Calculated properties

Crystal  Symmetry  Functional  Density of states within about 0.2 eV of the Fermi level [states/eV per atom]
ScSbS2  C2/c  r2SCAN+SOC  0.148
In3GaNSb3  Pm  DFT (PBEsol)  0.153